First-principles data

rhombohedral Hf2V3Co (R-3m)
functional: HSE06
elastic stiffness constant C33: 268.3 GPa
elastic stiffness constant C44: 91.08 GPa
Poisson's ratio (Hill): 0.324
polycrystalline P-wave velocity: 5.216 km/s
speed of sound (shear waves, polycrystal): 2.660 km/s
Debye temperature ΘD from the average sound velocity: 356.9 K